Computed values

## MnAl [Pm-3m, cubic], magnesium on the manganese site (Mg_{Mn}), 1/16 substitution
DFT-PBEsol results
substitution energy E_sub: 1.13 eV

## Ca2SCl2 [R-3m, rhombohedral], selenium on the sulfur site (Se_{S}), 1/7 substitution
GAM results
remark: doubtful: it includes the strain energy of another functional's geometry
substitution energy E_sub: 0.49 eV

## La3Pt3Ge [P-1, triclinic], zinc on the germanium site (Zn_{Ge}), 1/4 substitution
hybrid DFT (HSE06) results
substitution energy E_sub: 0.47 eV

## ZrNiGe [P4/nmm, tetragonal], arsenic on the germanium site (As_{Ge}), 1/8 substitution
DFT (LDA) results
remark: doubtful: it includes the strain energy of another functional's geometry
substitution energy E_sub: -0.68 eV

## V3Ni [Pm-3n], Mo substituting for V, 1 in 24
PET-MAD-S 1.6 (machine-learned potential) results
substitution energy E_sub: 0.17 eV

## Co2AuCu3Sn6 [P312, trigonal], nickel on the cobalt site (Ni_{Co}) (next to 2 Cu and 6 Sn), 1/6 substitution
WC results
remark: doubtful: it includes the strain energy of another functional's geometry
substitution energy E_sub: -0.35 eV

## MgPb3S4 [C2/m, monoclinic], antimony on the magnesium site (Sb_{Mg}), 1/6 substitution
PET-OMat-S (machine-learned potential) results
substitution energy E_sub: 2.44 eV

## ordered Mg0.2Zn0.8O [R3m, rhombohedral], chlorine on the oxygen site (Cl_{O}) (site 2 of 5), 1/20 substitution
BEEF-vdW results
remark: doubtful: it includes the strain energy of another functional's geometry
substitution energy E_sub: 2.38 eV

## β-As2Te3 [R-3m, rhombohedral], phosphorus on the arsenic site (P_{As}), 1/14 substitution
mBEEF results
remark: doubtful: it includes the strain energy of another functional's geometry
substitution energy E_sub: 0.60 eV

## InGa2TeSe2 [P3m1, trigonal], sulfur on the tellurium site (S_{Te}) (site 2 of 2), 1/8 substitution
DFT (r2SCAN) results
remark: doubtful: it includes the strain energy of another functional's geometry
substitution energy E_sub: -0.63 eV

## Zr2Co6B [Fm-3m, cubic], iron on the cobalt site (Fe_{Co}), 1/24 substitution
r²SCAN+rVV10 results
remark: doubtful: it includes the strain energy of another functional's geometry
substitution energy E_sub: 0.52 eV

## Si6C5Ge [Pm, monoclinic], nitrogen on the carbon site (N_{C}) (site 3 of 5), 1/10 substitution
hybrid DFT (HSE06) results
substitution energy E_sub: 0.24 eV

## CaY3Ni8 [Cm, monoclinic], iron on the nickel site (Fe_{Ni}) (site 3 of 4), 1/24 substitution
DFT (r2SCAN) results
substitution energy E_sub: 0.65 eV

## Cu2ZnGeTe4 [I-4], Sn substituting for Cu (site 1 of 2), 1 in 10
DFT (LDA) results
remark: doubtful: it includes the strain energy of another functional's geometry
substitution energy E_sub: 1.59 eV

## FeAl2 [P4/mmm, tetragonal], copper on the iron site (Cu_{Fe}), 1/8 substitution
DFT (r2SCAN) results
remark: doubtful
substitution energy E_sub: 0.50 eV

## Ba2TiO4 [P21/c, monoclinic], silicon on the titanium site (Si_{Ti}), 1/4 substitution
hybrid DFT (HSE06) results
substitution energy E_sub: 0.43 eV

## SrB2S4 [R-3, rhombohedral], arsenic on the sulfur site (As_{S}) (2-fold site), 1/24 substitution
PBEsol+D3(BJ) results
remark: doubtful: it includes the strain energy of another functional's geometry
substitution energy E_sub: 2.92 eV

## ordered Ga0.4Al0.6P0.2As0.8 [R3m, rhombohedral], beryllium on the aluminum site (Be_{Al}) (site 2 of 3), 1/21 substitution
hybrid DFT (HSE06) results
remark: doubtful: it includes the strain energy of another functional's geometry
substitution energy E_sub: 1.69 eV

## ordered Hf0.75Zr0.25S1.75Se0.25 [Pm, monoclinic], niobium on the hafnium site (Nb_{Hf}) (site 2 of 3), 1/6 substitution
HSE06+D3(BJ) results
remark: doubtful: it includes the strain energy of another functional's geometry
substitution energy E_sub: 2.66 eV

## cubic WSnO4, aluminum on the tin site (Al_{Sn}), 1/4 substitution
DFT (r2SCAN) results
substitution energy E_sub: -0.85 eV

## CaAu2In [P63/mmc, hexagonal], tin on the indium site (Sn_{In}), 1/8 substitution
DFT (LDA) results
remark: doubtful: it includes the strain energy of another functional's geometry
substitution energy E_sub: 0.07 eV

## L12 CrPt3, cobalt on the chromium site (Co_{Cr}), 1/8 substitution
r²SCAN+rVV10 results
remark: doubtful
substitution energy E_sub: 0.98 eV

## In2Ga5P2As5 [P1], Al substituting for In (next to 4 As), 1 in 4
vdW-DF results
remark: doubtful: it includes the strain energy of another functional's geometry
substitution energy E_sub: -0.87 eV

## NiBiTe [P3m1, trigonal], phosphorus on the bismuth site (P_{Bi}), 1/9 substitution
DFT (r2SCAN) results
substitution energy E_sub: 0.21 eV